DFT results

non-crystalline SiO2 with 4.1 surface OH groups per square nanometer, reaction O-H* + MoF6 → O-MoF5* + HF at a full inhibitor layer of trimethoxy(propyl)silane (bound by Si(nPr)(OMe)3 + H* → SiC5H13O2* + CH4O; 2.8 per nm²), less one molecule per cell,, 1.45 nm² surface unit cell, gas-phase pressure of 10 Pa by transition-state theory on HSE06-D3(BJ)//r2SCAN+rVV10 (remark: not checked against measurements; one patch of a glass that a learned potential made; the slab has a lower form; with estimated vibrations) => Arrhenius activation energy of the surface reaction starting from the adsorbed state at 400 °C 1.03 eV, log10 of the rate constant from the adsorbed state in s⁻¹ at 400 °C 3.3, log10 of the reverse rate constant in s⁻¹ at 400 °C 7.9, log10 γ (γ = reaction probability per collision) at 400 °C -9.1